First-principles data

With r²SCAN, we obtain for Li$_{2}$Ir intermetallic (P$\bar{3}$m1, No. 164) a G of 26 GPa and a Young's modulus of 70 GPa.

With r²SCAN, we obtain for RuPtZn$_{6}$ intermetallic (Fm$\bar{3}$m, No. 225) a G of 50 GPa and a Young's modulus of 134 GPa.

With r²SCAN, we obtain for Th$_{3}$ZrNi$_{4}$ intermetallic (Pmm2, No. 25) a G of 24 GPa and a Young's modulus of 66 GPa.

With r²SCAN, we obtain for Ba$_{4}$Sr$_{2}$Ti$_{2}$V$_{3}$O$_{16}$ (I4/mmm, No. 139) a G of 100 GPa and a Young's modulus of 249 GPa.

Calculations on cesium yttrium copper selenide (Cs$_{5}$Y$_{6}$CuSe$_{12}$) (P321, No. 150) with r2SCAN+rVV10 yield a G of 18 GPa and a Young's modulus of 46 GPa.

Calculations on titanium rhenium nitride (Ti$_{4}$ReN$_{5}$) (I4/m, No. 87) with r²SCAN yield a G of 119 GPa and a Young's modulus of 317 GPa.

When GaP (F-43m) is measured, the shear modulus is 56.5 GPa and the Young's modulus is 139 GPa (polycrystal, 298 K). Calculations on wurtzite gallium phosphide (P6$_{3}$mc, No. 186) with r²SCAN yield a G of 57 GPa and a Young's modulus of 141 GPa.

Calculations on Na$_{2}$PdPtCuAg (P2$_{1}$/m, No. 11) with r²SCAN yield a G of 34 GPa and a Young's modulus of 90 GPa.